DFT results

Compound	Symmetry	System	Theory	Remark	Result
non-crystalline InGaZnO4	-	H atom (neighbours Zn at 1.73 Å (which has 4 O), Zn at 1.76 Å (4 O), In at 2.35 Å (5 O); nearest O at 2.26 and 2.33 Å) with the most spin in its sphere at interstitial H (charge 0; as H on metal; nearest metals Zn at 1.7 Å, Zn at 1.8 Å, In at 2.4 Å, Zn at 2.5 Å and In at 3.2 Å)	r²SCAN	a learned potential made the glass; this form is never the stable one in HSE06	s-channel spin population in the atom's projector augmented-wave sphere 0.185 electrons
Al-terminated L12 Al3Sc(100) with one adsorbed N atom per cell	-	lateral cell area of 134 Å²	r²SCAN	not checked against measurements	fraction of reflected electrons with conserved in-plane wavevector 0.51; fraction of electrons undergoing interband reflection 0.26
short-circuited Mo(110)/ZrO2(001)/Mo(110) capacitor with a monoclinic (P21/c) film	-	8 cation planes thick, clamped to the polar phase's lattice, twofold axis a along the polar phase's long axis, bcc Mo strained to fit the film, abrupt single-domain model	LDA on r2SCAN+rVV10 geometries	not checked against measurements	strength of the electric field in the film perpendicular to its plane 0.2 MV/cm
the gas-phase dissociation Te(NH2) → Te + NH2	-	-	B2GP-PLYP-D3(BJ)//ωB97X-D3(BJ)	not checked against measurements	BDE at 0 K 2.19 eV
anatase TiO2 supercell of 16 formula units with 1 Ti replaced by Al and 1 Li added interstitially	-	stress-free C2 structure, lowest-energy arrangement identified	GGA-PBEsol	not checked against measurements	lowest zone-center optical phonon frequency of the 49-atom cell without LO-TO splitting 75 cm⁻¹; highest Γ-point optical phonon frequency (49-atom cell, without LO-TO splitting) 808 cm⁻¹
CHCCHCHCCH adsorbed on W(110)	-	-	RPBE//rev-vdW-DF2	the same calculation in rev-vdW-DF2 missed its lab check	energy of adsorption (negative = exothermic) -7.05 eV; formation energy referenced to gas-phase CH4 and H2 4.73 eV
a-SiO2 surface at a coverage of 4.1 OH/nm²	-	band of the Hf-N stretch of N bonded to two C and Hf (mixed with the rock of CH3 bonded to C; skeletal bend at N bonded to two C and Hf; the higher in wavenumber of 2 such; one mode per cell) at the reacting site before the step O-H* + O-Hf(NEtMe)3* → (O)2Hf(NEtMe)2* + HNEtMe (earlier: Hf(NEtMe)4 binds at O-H and loses NEtMe as HNEtMe), 1.5 nm² supercell	rev-vdW-DF2	such values missed their lab check in r2SCAN+rVV10; one small patch, and a learned potential made the glass	ω_harm 569 cm⁻¹
hydroxylated m-ZrO2(-111) with 4.5 bridging OH/nm²	-	reaction O-H* + HfCl4 → O-HfCl3* + HCl at a full inhibitor layer of acetylacetone (enol) (bound by Hacac + OH* → C5H7O2* + H2O; 3.0 per nm²), less one molecule per cell,, 1.33 nm² surface unit cell	optB88-vdW//r2SCAN+rVV10	not checked against measurements; the reference layer relaxed to a lower form	reaction energy from the separated reactants to the separated products -1.15 eV
dissociative step AlH → Al + H with all species adsorbed on Al/Co-terminated CoAl(110)	-	-	r2SCAN+rVV10//rev-vdW-DF2	this method puts whole depositions too far uphill; the slab's lower magnetic state isn't used	ΔE_rxn (species adsorbed separately) -0.26 eV
ordered Hf0.5Zr0.5O2	Pc	C dopant on an O site (C_O), polar orthorhombic phase, Hf and Zr in alternate (001) planes, charge +1, spin 1/2, on the O site with 2 Hf and 2 Zr at a mean 2.19 Å, about C1 symmetry, nucleus: Hf with 6 O at 2.06 to 2.25 Å and 1 C at 2.36 Å, 2.36 Å from the atom with the most spin	HSE	this charge is never the stable one	local spin population from Voronoi analysis 0.053 electrons; net s-electron spin within the atom's projector augmented-wave sphere 0.002 electrons; atomic p spin population ρp (PAW sphere) 0.004 electrons; d-orbital spin population in the atom's PAW sphere 0.038 electrons
strontium-doped tetragonal HfO2 (space group P42/nmc) with Sr on 3.12% of its cation sites and compensating vacancies on 1.56% of its O sites	-	polar-phase (111) in-plane lattice, ε∥ = +3%, this phase in its lowest-energy epitaxial orientation, single quasirandom Hf31SrO63 supercell	r²SCAN	the same calculation in r2SCAN+rVV10 missed its lab check; the tetragonal cell is distorted, and is tetragonal only on average	energy referenced to the polar Pca21 film 15.9 meV per formula unit
gas-phase reaction CoCp(chd) + H2 → CoH(chd) + CpH	-	chd: 1,3-cyclohexadiene	ωB97M-V//PBE0-D3(BJ)	not checked against measurements; the products need a change of spin; oxidative addition wasn't searched	one-step barrier height in enthalpy at 298 K with respect to the free reactants 209.2 kJ/mol; Gibbs free energy of activation at 298 K and 1 bar (one step, relative to separated reactants) 244 kJ/mol; Gibbs free energy of activation at 500 K and 1 bar (one step, relative to separated reactants) 269 kJ/mol; Gibbs free energy of activation at 700 K and 1 bar (one step, relative to separated reactants) 295 kJ/mol